With r²SCAN+DMFT at 600 K with a fixed double counting, paramagnetic, with an assumed rate for phonons, we obtain for Fe2MnAl (No. 139) a ρ(T = 600 K) calculated within DMFT of 114 μΩ·cm and a thermopower S (DMFT, PM phase, 600 K) of -1 μV K⁻¹.
Calculations on FeCo5Ga2 (No. 123) (double counting: fixed, bands: r2scan, kelvin: 600) with r²SCAN+DMFT at 600 K with a fixed double counting, paramagnetic, with an assumed rate for phonons yield a ρ(T = 600 K) calculated within DMFT of 169 μΩ·cm and a thermopower S (DMFT, PM phase, 600 K) of -12 μV K⁻¹.
With r²SCAN+DMFT at 600 K with a fixed double counting, paramagnetic, with an assumed rate for phonons, we obtain for Mn2FeAl3 (No. 123) a ρ(T = 600 K) calculated within DMFT of 125 μΩ·cm and a DFT+DMFT thermopower S(600 K) of 1.7 μV K⁻¹.
With r²SCAN+DMFT at 600 K with a fixed double counting, paramagnetic, with an assumed rate for phonons, we obtain for NdFe2Al (Pmma) a ρ(T = 600 K) calculated within DMFT of 124 μΩ·cm and a thermopower S (DMFT, PM phase, 600 K) of -10 μV K⁻¹.
With r²SCAN+DMFT at 600 K with a fixed double counting, paramagnetic, with an assumed rate for phonons, we obtain for Heusler Pd2MnAl a ρ(T = 600 K) calculated within DMFT of 62 μΩ·cm and a DFT+DMFT thermopower S(600 K) of 28.1 μV K⁻¹.
Calculations on Ti2TcCo (Fm-3m) with r²SCAN+DMFT at 600 K with a fixed double counting, paramagnetic, with an assumed rate for phonons (remark: with mostly assumed scattering) yield a ρ(T = 600 K) calculated within DMFT of 47 μΩ·cm and a DFT+DMFT thermopower S(600 K) of 26.5 μV K⁻¹.
With r²SCAN+DMFT at 600 K with a fixed double counting, paramagnetic, with an assumed rate for phonons, we obtain for CrFe14Si (No. 65) a ρ(T = 600 K) calculated within DMFT of 88 μΩ·cm and a thermopower S (DMFT, PM phase, 600 K) of -4 μV K⁻¹.
Calculations on ZrFe3Si2 (No. 191) (double counting: fixed, bands: r2scan, kelvin: 600) with r²SCAN+DMFT at 600 K with a fixed double counting, paramagnetic, with an assumed rate for phonons yield a ρ(T = 600 K) calculated within DMFT of 80 μΩ·cm.
Calculations on CrMnP2 (No. 26) with r²SCAN+DMFT at 600 K with a fixed double counting, paramagnetic, with an assumed rate for phonons yield a ρ(T = 600 K) calculated within DMFT of 179 μΩ·cm.
With r²SCAN+DMFT at 600 K with a fixed double counting, paramagnetic, with an assumed rate for phonons, we obtain for GdFe2Si2 (No. 139) a ρ(T = 600 K) calculated within DMFT of 101 μΩ·cm.
With r²SCAN+DMFT at 600 K with a fixed double counting, paramagnetic, with an assumed rate for phonons, we obtain for Fe3Co4Ge (No. 123) a ρ(T = 600 K) calculated within DMFT of 138 μΩ·cm and a DFT+DMFT thermopower S(600 K) of -15.1 μV K⁻¹.
With r²SCAN+DMFT at 600 K with a fixed double counting, paramagnetic, with an assumed rate for phonons, we obtain for W3Fe3C (No. 227) a ρ(T = 600 K) calculated within DMFT of 86 μΩ·cm.
Calculations on tetragonal Heusler Rh2FeSn with r²SCAN+DMFT at 600 K with a fixed double counting, paramagnetic, with an assumed rate for phonons yield a ρ(T = 600 K) calculated within DMFT of 121 μΩ·cm and a thermopower S (DMFT, PM phase, 600 K) of 2 μV K⁻¹.
With r²SCAN+DMFT at 600 K with a fixed double counting, paramagnetic, with an assumed rate for phonons, we obtain for Mn7Ni9 (No. 139) a ρ(T = 600 K) calculated within DMFT of 125 μΩ·cm and a DFT+DMFT thermopower S(600 K) of 12.8 μV K⁻¹.
Calculations on Sm2Fe5Co12C (No. 12) with r²SCAN+DMFT at 600 K with a fixed double counting, paramagnetic, with an assumed rate for phonons yield a ρ(T = 600 K) calculated within DMFT of 92 μΩ·cm and a DFT+DMFT thermopower S(600 K) of 0.3 μV K⁻¹.
Calculations on Tc8Co (I4/mmm) with r²SCAN+DMFT at 600 K with a fixed double counting, paramagnetic, with an assumed rate for phonons (remark: with mostly assumed scattering) yield a ρ(T = 600 K) calculated within DMFT of 18 μΩ·cm.
Calculations on Fe8In2Si (No. 12) with r²SCAN+DMFT at 600 K with a fixed double counting, paramagnetic, with an assumed rate for phonons yield a ρ(T = 600 K) calculated within DMFT of 142 μΩ·cm.
With r²SCAN+DMFT at 600 K with a fixed double counting, paramagnetic, with an assumed rate for phonons, we obtain for ZrFeCo (No. 74) a ρ(T = 600 K) calculated within DMFT of 98 μΩ·cm.
With r²SCAN+DMFT at 600 K with a fixed double counting, paramagnetic, with an assumed rate for phonons, we obtain for Mo5Mn (No. 123) (double counting: fixed, bands: r2scan, kelvin: 600) (remark: with mostly assumed scattering) a ρ(T = 600 K) calculated within DMFT of 32.8 μΩ·cm.
With r²SCAN+DMFT at 600 K with a fixed double counting, paramagnetic, with an assumed rate for phonons, we obtain for ErFe2Al (No. 51) a ρ(T = 600 K) calculated within DMFT of 117 μΩ·cm and a DFT+DMFT thermopower S(600 K) of -6.7 μV K⁻¹.
Calculations on FeCo3B4 (Pm) with r²SCAN+DMFT at 600 K with a fixed double counting, paramagnetic, with an assumed rate for phonons (remark: with mostly assumed scattering) yield a ρ(T = 600 K) calculated within DMFT of 186 μΩ·cm.
Calculations on Heusler Co2ZnGe with r²SCAN+DMFT at 600 K with a fixed double counting, paramagnetic, with an assumed rate for phonons (remark: with mostly assumed scattering) yield a ρ(T = 600 K) calculated within DMFT of 43.1 μΩ·cm and a thermopower S (DMFT, PM phase, 600 K) of 15 μV K⁻¹.
Calculations on Fe5Pt3 (P4/mmm) (double counting: fixed, bands: r2scan, kelvin: 600) with r²SCAN+DMFT at 600 K with a fixed double counting, paramagnetic, with an assumed rate for phonons yield a ρ(T = 600 K) calculated within DMFT of 80 μΩ·cm and a DFT+DMFT thermopower S(600 K) of -7.2 μV K⁻¹.
Calculations on Fe3Ni2 (No. 123) with r²SCAN+DMFT at 600 K with a fixed double counting, paramagnetic, with an assumed rate for phonons yield a ρ(T = 600 K) calculated within DMFT of 74 μΩ·cm and a thermopower S (DMFT, PM phase, 600 K) of -3 μV K⁻¹.